First-principles data

surface Ru(CO)4 splitting into Ru(CO)3 and CO, all adsorbed, on Ru/Si-terminated CsCl-type RuSi(110) precovered with 14.4 Si per nm² (periodic surface cell of 0.97 square nanometres) was studied in harmonic transition-state theory on optB88-vdW//rev-vdW-DF2 (remark: the same calculation in rev-vdW-DF2 missed its lab check on clean surfaces' barriers; may be too fast, as any rise to the separated fragments isn't counted), where its base-10 logarithm of the reactive sticking coefficient at 300 °C equals 0.0.

Within harmonic transition-state theory on rev-vdW-DF2, the reaction Ir(cod)(Cp)* → Ir(cyclo[CCH2CH2CHCHCH2CH2CH])(Cp)* + H* on Ir(111) precovered with 1.2 (Cp) per nm² (1.61 nm² cell, cod: 1,5-cyclooctadiene) (remark: this method missed its lab check on clean surfaces' barriers; any barrier to entering the layer is left out; may be too fast, as any rise to the separated fragments isn't counted) is found to have a log10(sr) at 300 °C, with sr the reactive sticking coefficient without blocking by the layer of -0.8.

the splitting of surface-bound MoOCl4 into adsorbed MoOCl3 and one chlorine adatom on the silicon-terminated (110) face of Mo3Si precovered with 14.8 hydrogen atoms per square nanometer (periodic surface cell of 1.35 square nanometres) was studied in harmonic transition-state theory on RPBE//rev-vdW-DF2 (remark: the saddle has no imaginary mode on a rigid slab; the layer rearranges into a higher form than its reference, and a lower one may exist; any barrier to entering the layer is left out; may be too fast, as any rise to the separated fragments isn't counted), where its log10(sr) at 300 °C, with sr the reactive sticking coefficient without blocking by the layer equals 0.0.

Within harmonic transition-state theory on optB88-vdW//rev-vdW-DF2, the bond-breaking step CH3CH2OH* → CH2CH2OH* + hydrogen adatom on molybdenum (110) with a preadsorbed C6H6 density of 1.7 nm⁻² (periodic surface cell of 1.75 square nanometres) (remark: the same calculation in rev-vdW-DF2 missed its lab check on clean surfaces' barriers; any barrier to entering the layer is left out) is found to have a log10(sr) at 300 °C, with sr the reactive sticking coefficient without blocking by the layer of -3.2.

the reaction Ru(cod)(CO)3* → Ru(CO)3* + cod* on Ru(0001) precovered with 7.5 O per nm² (1.59 nm² cell, cod: 1,5-cyclooctadiene) was studied in harmonic transition-state theory on r²SCAN+rVV10//rev-vdW-DF2 (remark: the same calculation in rev-vdW-DF2 missed its lab check on clean surfaces' barriers; the barrier may be far too high, as the path may not begin at the reactant's lowest pose; only an estimate, as no saddle converged; may be too fast, as any rise to the separated fragments isn't counted), where its log10(sr) at 300 °C, with sr the reactive sticking coefficient without blocking by the layer equals 0.0.

Si3H8* → SiH3SiH2SiH2* + H* over Si-terminated tetragonal MoSi2(112) in the presence of 1.8 C6H6 per nm² (periodic surface cell of 1.65 square nanometres) was studied in harmonic transition-state theory on RPBE//rev-vdW-DF2 (remark: any barrier to entering the layer is left out), where its log10(sr) at 300 °C, with sr the reactive sticking coefficient without blocking by the layer equals -13.8.

Within harmonic transition-state theory on RPBE//rev-vdW-DF2, the reaction (CH3)2NNH2* → N(CH3)2* + NH2* on Rh(111) precovered with 2.5 Me-amd per nm² (1.57 nm² cell, Me-amd: N,N'-dimethylacetamidinate) (remark: any barrier to entering the layer is left out; may be too fast, as any rise to the separated fragments isn't counted) is found to have a log10(sr) at 300 °C, with sr the reactive sticking coefficient without blocking by the layer of -18.2.

the reaction NiCp(NO)* → Ni(cyclo[CCHCHCHCH])(NO)* + H* on Al/Ni-terminated NiAl(110) precovered with 22.4 Ni per nm² (0.94 nm² cell) was studied in harmonic transition-state theory on r²SCAN+rVV10//rev-vdW-DF2 (remark: the same calculation in rev-vdW-DF2 missed its lab check on clean surfaces' barriers; the surface itself rearranges; may include the slab's own magnetism; the layer rearranges into a higher form than its reference, and a lower one may exist; may be too fast, as any rise to the separated fragments isn't counted), where its base-10 logarithm of the reactive sticking coefficient at 300 °C equals 0.0.

Within harmonic transition-state theory on r²SCAN+rVV10//rev-vdW-DF2, the reaction Ti(CH3)2Cp2* → Ti(CH2)(CH3)Cp2* + H* on Si-terminated C54-TiSi2(111) precovered with 2.8 (Cp) per nm² (periodic surface cell of 1.82 square nanometres) (remark: the same calculation in rev-vdW-DF2 missed its lab check on clean surfaces' barriers; the layer rearranges into a higher form than its reference, and a lower one may exist; any barrier to entering the layer is left out; may be too fast, as any rise to the separated fragments isn't counted) is found to have a log10(sr) at 300 °C, with sr the reactive sticking coefficient without blocking by the layer of -7.7.

Within harmonic transition-state theory on RPBE//rev-vdW-DF2, the reaction Ni(iPr-dad)2* → Ni(CH3CH(CH3)NCHCHNC(CH3)CH3)(iPr-dad)* + H* on Ni/Si-terminated NiSi(111) precovered with 0.6 iPr-dad per nm² (1.54 nm² cell, iPr-dad: 1,4-diisopropyl-1,4-diazabutadiene) (remark: any barrier to entering the layer is left out; may be too fast, as any rise to the separated fragments isn't counted) is found to have a log10(sr) at 300 °C, with sr the reactive sticking coefficient without blocking by the layer of -26.5.

SiH2I2* → SiHI2* + H* on TaSi2(10-12), Si-terminated, 7.9 CH3 nm⁻² precoverage (periodic surface cell of 1.53 square nanometres) was studied in harmonic transition-state theory on optB88-vdW//rev-vdW-DF2 (remark: the same calculation in rev-vdW-DF2 missed its lab check on clean surfaces' barriers; the layer has a lower arrangement that the search missed; the surface itself rearranges; the saddle is mainly another motion than the bond's breaking), where its log10(sr) at 300 °C, with sr the reactive sticking coefficient without blocking by the layer equals -5.6.

Within harmonic transition-state theory on r²SCAN+rVV10//rev-vdW-DF2, the splitting of surface-bound Ti(CH3)Cl3 into adsorbed Ti(CH3)Cl2 and one chlorine adatom on the aluminum-terminated (110) face of Al3Ti precovered with 17.1 hydrogen atoms per square nanometer (periodic surface cell of 1.4 square nanometres) (remark: the same calculation in rev-vdW-DF2 missed its lab check on clean surfaces' barriers; the search may have missed a lower arrangement of the layer; any barrier to entering the layer is left out; may be too fast, as any rise to the separated fragments isn't counted) is found to have a log10(sr) at 300 °C, with sr the reactive sticking coefficient without blocking by the layer of 0.0.